DFT results

Formula; Space group; System; Method; Remark; Result
wurtzite GaN; -; Ru substitutional on Ga (RuGa), charge -1, spin 2, about Cs symmetry, nucleus: N with 3 Ga at 1.90 Å and 1 Ru at 2.13 Å, 2.13 Å from the atom with the most spin; HSE06; the ground state is unsure; "isotropic hyperfine parameter A_iso of ¹⁴N 3.98 MHz; nitrogen-14 anisotropic hyperfine parameter (A∥ − a)/2 0.64 MHz; ¹⁴N NQCC -0.98 MHz; electric field gradient asymmetry parameter 0.45; ∫(ρ↑ − ρ↓) dV over the atom's Voronoi cell 0.155 electrons; Ns↑ − Ns↓ in the atom's PAW sphere 0.006 electrons"
hexagonal BN; -; Al substitutional on B next to a N antisite on the B site (AlB–NB), at the measured lattice, charge -1, spin 1/2, about C1 symmetry, nucleus: N with 3 B at 1.43 to 1.48 Å, 1.48 Å from the atom with the most spin, the higher in isotropic coupling's size of 2 such; PBEsol on HSE06 geometries; "this charge is never the stable one; a lower, rearranged state exists"; "isotropic hyperfine parameter A_iso of ¹⁴N 8.65 MHz; nitrogen-14 anisotropic hyperfine parameter (A∥ − a)/2 2.09 MHz; ¹⁴N NQCC -0.47 MHz; ∫(ρ↑ − ρ↓) dV over the atom's Voronoi cell 0.046 electrons"
wurtzite AlN; P63mc; Y on Al's site next to interstitial N, charge +2, spin 1/2, about C1 symmetry, nucleus: N with 4 Al at 1.86 to 1.89 Å, 2.69 Å from the atom with the most spin; r2SCAN on HSE06 geometries; in a test radical the isotropic part was over 25% off the all-electron value; "isotropic hyperfine parameter A_iso of ¹⁴N 9.51 MHz; nitrogen-14 anisotropic hyperfine parameter (A∥ − a)/2 3.03 MHz"